Pd2CuIn4 (space group R-3m), (10-11) surface, 7.3 Å film; DFT-PBEsol; surface energy: 0.81 J m⁻²